DFT results

formula  symmetry  system  functional  remark  result  experiment
hexagonal La2O2S  -  (0001) in-plane biaxial strain of +1.5%, no out-of-plane cell relaxation  MACE-MPA-0 (machine-learned potential)  -  lowest optical-branch frequency at the BZ center (negative for an imaginary mode) 82.72 cm^-1  -
NiCo4Si10  I4/m  -2.25% (001) biaxial strain  GGA-PBEsol  -  ε_⊥ (normal to the (001) plane) 2.909 %  -
HfGeTe4  Cmc21  (010) in-plane biaxial strain of +1.5%, no out-of-plane cell relaxation  PET-OMAD-S+D3(BJ) (machine-learned potential)  -  strain energy E_s 4.112 meV atom⁻¹; half-trace of the in-plane stress tensor (compression negative) 1.607 GPa  -
Mo2SSe3  -  2D sheet, uniaxial strain ε_xx = +1.5%, x ∥ shortest lattice vector  Stillinger-Weber (force field)  -  strain energy E_s 2.095 meV atom⁻¹; uniaxial stress (tension positive) 1.442 N/m  -
β-Ti3Au  Pm-3n  -  r²SCAN  -  a-axis lattice constant 5.087 Å; density ρ 8.592 g cm⁻³; mean NN distance 2.619 Å; shortest Ti–neighbor distance in the first coordination shell 2.543 Å; distance from Ti to its farthest first-shell neighbor 3.115 Å  a = 5.096 Å (A15, X-ray diffraction)
VAg3O4  C2/c  -2.25% (001) biaxial strain  r²SCAN  -  harmonic mean of the directional hole effective masses 1.228 m_0; strain energy E_s 2.732 meV atom⁻¹; half-trace of the in-plane stress tensor (compression negative) -1.367 GPa  -
MgCuO2  P4mm  on the lattice of MgSnO2  PBE+D3(BJ)  -  ⟨v_F⟩ 6.044 10⁵ m/s  -
B4AlSbAs4  Cm  -  GGA-PBEsol  -  calculated smallest direct gap 0.719 eV  -
HfSnO4  Cmmm  +0.8% biaxial strain in the (100) plane  AM05  -  harmonic mean of the directional hole effective masses 1.766 m_0; strain energy E_s 2.542 meV atom⁻¹; half-trace of the in-plane stress tensor (compression negative) 3.974 GPa  -
Sn  Pm-3m  -  GGA-PBE  doubtful  electronic density of states near the Fermi level (within about 0.4 eV) 0.587 states/eV per atom  -
IrCo3  P-6m2  -  GGA-PBEsol  -  calculated E_g 0.00 eV  -
ReVSTe3  P3m1  1 GPa  PBE+D3(BJ)  -  electronic density of states near the Fermi level (within about 0.2 eV) 0.767 states/eV per atom  -
L12 Cu3Au  Pm-3m  -  MACE-MPA-0 (machine-learned potential)  without LO-TO splitting  highest phonon wavenumber at q = 0 (without LO–TO splitting) 202 cm^-1  -
In5As4Sb  Cm  -  GGA-PBEsol  -  average volume per atom 29.2 Å³ per atom  -
AlCu2ScO4  C2/m  +1.5% (001) biaxial strain  GGA-PBEsol  -  distance from Al to its farthest first-shell neighbor 1.983 Å; ε_⊥ (normal to the (001) plane) -1.266 %  -
In3Ag7  P3m1  uniaxially strained by +0.8% along [0001]  PET-MAD-S 1.6 (machine-learned potential)  -  average volume per atom 19.6 Å³ per atom  -